Relaxed structures from a DFT study of CHCHCHC adsorbed on Al-terminated Ni2Al3(10-11)

They can include metastable forms and reference structures, such as a clean host or a free molecule. Learned potentials proposed many of the starting structures, and made any amorphous part.

A slab (Al60C4H3Ni30), relaxed in rev-vdW-DF2 with the first 50 atoms held:
97
Lattice="11.7163 0 0 -5.5533 10.3166 0 0 0 25" pbc="T T F"
Al 5.361 1.13 6
Al 1.908 3.193 6
Al -1.546 5.256 6
Al 6.716 7.32 6
Al 3.262 9.383 6
Al 2.685 0.572 6.107
Al 8.154 1.882 6.054
Al -0.769 2.635 6.107
Al 4.7 3.946 6.054
Al 7.493 4.698 6.107
Al 1.246 6.009 6.054
Al 4.039 6.762 6.107
Al -2.208 8.072 6.054
Al 0.585 8.825 6.107
Al 6.055 10.136 6.054
Ni 9.837 0.777 7.418
Ni 6.383 2.841 7.418
Ni 2.929 4.904 7.418
Ni -0.524 6.967 7.418
Ni -3.978 9.031 7.418
Ni 7.162 0.221 7.528
Ni 3.708 2.284 7.528
Ni 0.254 4.348 7.528
Ni -3.2 6.411 7.528
Ni 5.063 8.474 7.528
Al 2.598 0.427 8.839
Al -0.856 2.49 8.839
Al 7.407 4.553 8.839
Al 3.953 6.617 8.839
Al 0.499 8.68 8.839
Al 5.391 1.179 8.892
Al 8.184 1.932 8.946
Al 1.937 3.243 8.892
Al 4.73 3.995 8.946
Al -1.517 5.306 8.892
Al 1.276 6.059 8.946
Al 6.746 7.369 8.892
Al -2.178 8.122 8.946
Al 3.292 9.433 8.892
Al 6.085 10.185 8.946
Ni 7.074 0.074 10.257
Ni 3.62 2.138 10.257
Ni 0.166 4.201 10.257
Ni -3.287 6.264 10.257
Ni 4.975 8.328 10.257
Ni 0.945 1.582 10.366
Ni 9.207 3.645 10.366
Ni 5.753 5.708 10.366
Ni 2.299 7.771 10.366
Ni -1.155 9.835 10.366
Al 8.11 1.804 11.627
Al 5.997 10.068 11.644
Al 2.622 0.477 11.737
Al 5.435 1.21 11.729
Al -0.845 2.504 11.707
Al 4.628 3.834 11.71
Al 1.197 5.926 11.652
Al 3.939 6.624 11.69
Al 6.764 7.439 11.724
Al -2.256 7.98 11.661
Al 0.504 8.685 11.695
Al 1.953 3.298 11.774
Al 7.452 4.606 11.757
Al -1.491 5.331 11.819
Al 3.311 9.472 11.782
Ni 5.66 5.567 13.069
Ni 0.839 1.423 13.2
Ni 6.406 2.919 13.167
Ni 9.101 3.439 13.207
Ni 2.185 7.589 13.202
Ni -3.939 9.121 13.215
Ni -1.27 9.668 13.211
Ni 9.9 0.863 13.283
Ni 3.019 4.98 13.334
Ni -0.459 7.056 13.269
Al 5.164 1.289 14.396
Al 7.909 1.553 14.36
Al -0.679 2.784 14.444
Al 1.05 5.676 14.426
Al 4.122 6.848 14.42
Al 6.79 7.232 14.396
Al 0.649 8.986 14.423
Al 5.925 9.846 14.432
Al 2.111 3.105 14.464
Al -2.326 7.877 14.468
Al 3.288 9.352 14.495
Al 2.625 0.51 14.559
Al 7.491 4.558 14.628
Al -1.665 5.303 14.554
Al 4.854 4.057 14.79
C -3.315 6.338 15.354
C 6.316 4.41 16.266
C 7.577 6.534 16.582
H 6.161 3.53 16.913
C 6.618 5.619 17.005
H -3.957 7.407 17.222
H 6.138 5.816 17.973

A slab (Al60C4H3Ni30), relaxed in rev-vdW-DF2 with the first 50 atoms held:
97
Lattice="11.7163 0 0 -5.5533 10.3166 0 0 0 25" pbc="T T F"
Al 5.361 1.13 6
Al 1.908 3.193 6
Al -1.546 5.256 6
Al 6.716 7.32 6
Al 3.262 9.383 6
Al 2.685 0.572 6.107
Al 8.154 1.882 6.054
Al -0.769 2.635 6.107
Al 4.7 3.946 6.054
Al 7.493 4.698 6.107
Al 1.246 6.009 6.054
Al 4.039 6.762 6.107
Al -2.208 8.072 6.054
Al 0.585 8.825 6.107
Al 6.055 10.136 6.054
Ni 9.837 0.777 7.418
Ni 6.383 2.841 7.418
Ni 2.929 4.904 7.418
Ni -0.524 6.967 7.418
Ni -3.978 9.031 7.418
Ni 7.162 0.221 7.528
Ni 3.708 2.284 7.528
Ni 0.254 4.348 7.528
Ni -3.2 6.411 7.528
Ni 5.063 8.474 7.528
Al 2.598 0.427 8.839
Al -0.856 2.49 8.839
Al 7.407 4.553 8.839
Al 3.953 6.617 8.839
Al 0.499 8.68 8.839
Al 5.391 1.179 8.892
Al 8.184 1.932 8.946
Al 1.937 3.243 8.892
Al 4.73 3.995 8.946
Al -1.517 5.306 8.892
Al 1.276 6.059 8.946
Al 6.746 7.369 8.892
Al -2.178 8.122 8.946
Al 3.292 9.433 8.892
Al 6.085 10.185 8.946
Ni 7.074 0.074 10.257
Ni 3.62 2.138 10.257
Ni 0.166 4.201 10.257
Ni -3.287 6.264 10.257
Ni 4.975 8.328 10.257
Ni 0.945 1.582 10.366
Ni 9.207 3.645 10.366
Ni 5.753 5.708 10.366
Ni 2.299 7.771 10.366
Ni -1.155 9.835 10.366
Al 1.2 5.928 11.64
Al -2.261 7.984 11.623
Al 5.982 10.041 11.62
Al 2.614 0.439 11.683
Al 8.114 1.813 11.658
Al 4.636 3.857 11.68
Al 7.428 4.556 11.723
Al 3.971 6.644 11.719
Al 0.511 8.709 11.693
Al 5.424 1.218 11.785
Al -0.832 2.551 11.766
Al 1.946 3.284 11.794
Al -1.501 5.356 11.76
Al 6.764 7.394 11.763
Al 3.307 9.48 11.768
Ni 0.833 1.373 13.066
Ni 5.652 5.517 13.234
Ni -0.459 7.072 13.215
Ni 2.18 7.633 13.171
Ni -3.937 9.075 13.233
Ni -1.293 9.64 13.176
Ni 9.861 0.861 13.285
Ni 6.416 2.943 13.273
Ni 9.162 3.421 13.302
Ni 2.978 5.014 13.256
Al 2.611 0.574 14.428
Al -1.438 5.197 14.447
Al 1.135 5.833 14.443
Al -2.376 7.739 14.384
Al 0.593 8.947 14.447
Al 5.913 9.89 14.391
Al 5.228 1.175 14.482
Al 7.927 1.608 14.453
Al 1.954 3.191 14.491
Al 7.587 4.769 14.476
Al 4.036 6.808 14.495
Al 6.682 7.307 14.483
Al 3.252 9.363 14.474
Al 4.555 3.756 14.559
Al -0.645 2.478 14.674
C 3.603 2.125 15.346
C 0.763 2.841 16.123
C 2.881 1.539 16.522
H 0.328 3.599 16.794
C 1.574 1.869 16.858
H 3.415 0.852 17.192
H 1.183 1.432 17.789

A slab (Al60C4H3Ni30), relaxed in rev-vdW-DF2 with the first 50 atoms held:
97
Lattice="11.7163 0 0 -5.5533 10.3166 0 0 0 25" pbc="T T F"
Al 5.361 1.13 6
Al 1.908 3.193 6
Al -1.546 5.256 6
Al 6.716 7.32 6
Al 3.262 9.383 6
Al 2.685 0.572 6.107
Al 8.154 1.882 6.054
Al -0.769 2.635 6.107
Al 4.7 3.946 6.054
Al 7.493 4.698 6.107
Al 1.246 6.009 6.054
Al 4.039 6.762 6.107
Al -2.208 8.072 6.054
Al 0.585 8.825 6.107
Al 6.055 10.136 6.054
Ni 9.837 0.777 7.418
Ni 6.383 2.841 7.418
Ni 2.929 4.904 7.418
Ni -0.524 6.967 7.418
Ni -3.978 9.031 7.418
Ni 7.162 0.221 7.528
Ni 3.708 2.284 7.528
Ni 0.254 4.348 7.528
Ni -3.2 6.411 7.528
Ni 5.063 8.474 7.528
Al 2.598 0.427 8.839
Al -0.856 2.49 8.839
Al 7.407 4.553 8.839
Al 3.953 6.617 8.839
Al 0.499 8.68 8.839
Al 5.391 1.179 8.892
Al 8.184 1.932 8.946
Al 1.937 3.243 8.892
Al 4.73 3.995 8.946
Al -1.517 5.306 8.892
Al 1.276 6.059 8.946
Al 6.746 7.369 8.892
Al -2.178 8.122 8.946
Al 3.292 9.433 8.892
Al 6.085 10.185 8.946
Ni 7.074 0.074 10.257
Ni 3.62 2.138 10.257
Ni 0.166 4.201 10.257
Ni -3.287 6.264 10.257
Ni 4.975 8.328 10.257
Ni 0.945 1.582 10.366
Ni 9.207 3.645 10.366
Ni 5.753 5.708 10.366
Ni 2.299 7.771 10.366
Ni -1.155 9.835 10.366
Al 8.115 1.798 11.646
Al 4.653 3.855 11.642
Al 1.191 5.928 11.64
Al -2.261 7.997 11.647
Al 2.626 0.452 11.717
Al -0.85 2.521 11.708
Al 7.425 4.568 11.712
Al 3.977 6.659 11.729
Al 0.504 8.701 11.712
Al 5.99 10.031 11.701
Al 5.42 1.215 11.773
Al 1.961 3.287 11.752
Al -1.497 5.347 11.776
Al 6.781 7.41 11.751
Al 3.309 9.48 11.765
Ni 0.849 1.419 13.133
Ni 9.916 0.863 13.246
Ni 9.081 3.471 13.227
Ni 5.643 5.526 13.167
Ni 2.196 7.585 13.182
Ni -3.945 9.136 13.235
Ni -1.247 9.643 13.225
Ni 6.455 2.906 13.279
Ni 2.969 4.967 13.269
Ni -0.499 7.065 13.284
Al 8.017 1.545 14.419
Al 1.907 3.149 14.445
Al 4.566 3.689 14.428
Al 1.069 5.736 14.416
Al 6.611 7.388 14.431
Al -2.437 7.808 14.425
Al 2.687 0.585 14.503
Al 5.339 1.114 14.479
Al -0.733 2.684 14.47
Al 7.501 4.814 14.476
Al -1.572 5.246 14.484
Al 4.019 6.718 14.492
Al 0.691 8.903 14.472
Al 3.389 9.318 14.453
Al 6.014 10.083 14.706
C 4.953 8.252 15.429
C 0.211 0.151 16.591
C 5.185 8.37 16.846
H 0.721 0.997 17.066
C 5.88 9.462 17.414
H 4.817 7.593 17.53
H 6.005 9.476 18.504
